Computed values

Calculations on NiAl3 in Pnma with r²SCAN yield an average linear CTE at 1000 K of 12.9 10⁻⁶/K and an average linear CTE at 1300 K of 13.0 10⁻⁶/K.

Calculations on delafossite copper scandium oxide in R-3m with r²SCAN yield an average linear CTE at 1000 K of 5.8 10⁻⁶/K and an average linear CTE at 1300 K of 5.9 10⁻⁶/K.

Experimentally, GaSb (F-43m) has a linear thermal expansion coefficient of 6.9 10⁻⁶/K (zincblende, 300 K). With r²SCAN+rVV10, we obtain for gallium antimonide-I an average linear CTE at 100 K of 3.4 10⁻⁶/K, an average linear CTE at 200 K of 5.7 10⁻⁶/K, an average linear CTE at 300 K of 6.4 10⁻⁶/K, an average linear CTE at 400 K of 6.6 10⁻⁶/K, an average linear CTE at 500 K of 6.7 10⁻⁶/K and an average linear CTE at 700 K of 6.8 10⁻⁶/K.

With r²SCAN, we obtain for D03 Cu3Al an average linear CTE at 1000 K of 17.2 10⁻⁶/K.

With r²SCAN, we obtain for orthorhombic gadolinium aluminate an average linear CTE at 1000 K of 8.9 10⁻⁶/K and an average linear CTE at 1300 K of 9.0 10⁻⁶/K.

With r²SCAN, we obtain for Ga8BiAs7 in F-43m an average linear CTE at 1000 K of 7.8 10⁻⁶/K and an average linear CTE at 1300 K of 7.9 10⁻⁶/K.

With r²SCAN, we obtain for LaCu7O12 in Im-3 an average linear CTE at 100 K of 2.5 10⁻⁶/K, an average linear CTE at 200 K of 6.0 10⁻⁶/K, an average linear CTE at 300 K of 7.9 10⁻⁶/K, an average linear CTE at 400 K of 8.9 10⁻⁶/K, an average linear CTE at 500 K of 9.5 10⁻⁶/K and an average linear CTE at 700 K of 10.0 10⁻⁶/K.

With r²SCAN, we obtain for Ti2Ge3Si in C2221 an average linear CTE at 1000 K of 12.8 10⁻⁶/K.

Calculations on hexagonal Laves phase ScRu2 with r²SCAN yield an average linear CTE at 1000 K of 8.6 10⁻⁶/K.

Calculations on ilmenite-type calcium stannate with r²SCAN yield an average linear CTE at 100 K of 2.2 10⁻⁶/K, an average linear CTE at 200 K of 5.2 10⁻⁶/K, an average linear CTE at 300 K of 6.8 10⁻⁶/K, an average linear CTE at 400 K of 7.6 10⁻⁶/K, an average linear CTE at 500 K of 8.1 10⁻⁶/K and an average linear CTE at 700 K of 8.5 10⁻⁶/K.

Calculations on orthorhombic perovskite yttrium scandate with r²SCAN yield an average linear CTE at 1000 K of 9.1 10⁻⁶/K and an average linear CTE at 1300 K of 9.2 10⁻⁶/K.

Calculations on YNi4As2 in P42/mnm with r²SCAN yield an average linear CTE at 100 K of 7.9 10⁻⁶/K, an average linear CTE at 200 K of 11.6 10⁻⁶/K, an average linear CTE at 300 K of 12.6 10⁻⁶/K, an average linear CTE at 400 K of 13.0 10⁻⁶/K, an average linear CTE at 500 K of 13.2 10⁻⁶/K and an average linear CTE at 700 K of 13.5 10⁻⁶/K.

With r²SCAN, we obtain for CoRu7 in P-6m2 an average linear CTE at 100 K of 4.2 10⁻⁶/K, an average linear CTE at 200 K of 6.5 10⁻⁶/K, an average linear CTE at 300 K of 7.2 10⁻⁶/K, an average linear CTE at 400 K of 7.5 10⁻⁶/K, an average linear CTE at 500 K of 7.6 10⁻⁶/K and an average linear CTE at 700 K of 7.8 10⁻⁶/K.

Calculations on β-tellurium trioxide with r²SCAN yield an average linear CTE at 1000 K of 10.4 10⁻⁶/K and an average linear CTE at 1300 K of 10.5 10⁻⁶/K.

Calculations on τ-V2Co21B6 with r²SCAN yield an average linear CTE at 100 K of 4.2 10⁻⁶/K, an average linear CTE at 200 K of 7.8 10⁻⁶/K, an average linear CTE at 300 K of 9.3 10⁻⁶/K, an average linear CTE at 400 K of 10.0 10⁻⁶/K, an average linear CTE at 500 K of 10.3 10⁻⁶/K and an average linear CTE at 700 K of 10.7 10⁻⁶/K.

With r²SCAN, we obtain for L12 TaIr3 in Pm-3m an average linear CTE at 100 K of 4.3 10⁻⁶/K, an average linear CTE at 200 K of 5.7 10⁻⁶/K, an average linear CTE at 300 K of 6.0 10⁻⁶/K, an average linear CTE at 400 K of 6.2 10⁻⁶/K, an average linear CTE at 500 K of 6.2 10⁻⁶/K and an average linear CTE at 700 K of 6.3 10⁻⁶/K.